amorphous Na2Si2O5, reaction Na-O + HF → Na-F + H-O of one molecule with one Na-O bond, at one 2.23 Å bond picked as typical, with the attacked Na bonded to 5 O, and the leaving O to 1 Si and 3 Na at angles of 97°, 97° and 134° to the bond, in the product
functional: r2SCAN+rVV10
remark: a learned potential made the glass; other bonds change too; the molecule falls apart with no barrier; the attacked bond doesn't fully break
Na···O separation of the attacked centre and the leaving atom: 2.34 Å
Na–F distance (attacked atom to the molecule's F): 2.30 Å
separation of the migrating hydrogen from the molecule-derived fluorine: 1.28 Å
distance between the leaving O and the transferred H: 1.09 Å